Simulation summary

According to DD-PBE0, H_i in a-SnO<sub>2</sub> (average over samples) (remark: a learned potential made the glass; the activation energy is too high, to judge by measurements on In-Ga-Zn oxides) has an effective long-range hopping barrier with the deepest site as energy zero, charge +1 of 1.33 eV.
At the DD-PBE0 level, interstitial hydrogen in amorphous indium gallium tin oxide (In:Ga:Sn = 4:1:1) (155-atom cell, configuration 2) (remark: a learned potential made the glass; the activation energy is too high, to judge by measurements on In-Ga-Zn oxides) shows an effective long-range hopping barrier with the deepest site as energy zero, charge +1 of 1.27 eV.
At the DD-PBE0 level, interstitial H in amorphous In-W-Zn oxide (In:W:Zn = 3:1:2) (155-atom sample no. 1) (remark: a learned potential made the glass; the activation energy is too high, to judge by measurements on In-Ga-Zn oxides) shows an effective long-range hopping barrier with the deepest site as energy zero, charge +1 of 1.10 eV.
According to r2SCAN meta-GGA, interstitial hydrogen in amorphous indium tin zinc oxide (In:Sn:Zn = 4:1:1) (150-atom cell, configuration 3) (remark: a learned potential made the glass; the activation energy is too high, to judge by measurements on In-Ga-Zn oxides) has an effective long-range hopping barrier with the deepest site as energy zero, charge +1 of 1.19 eV.
At the HISS level, hydrogen interstitial (H_i) in low-density amorphous InGaZnO<sub>4</sub>, density 4.75 g/cc (168-atom cell, configuration 3) (remark: a learned potential made the glass; the activation energy is too high, to judge by measurements) shows an effective long-range hopping barrier with the deepest site as energy zero, charge +1 of 1.74 eV.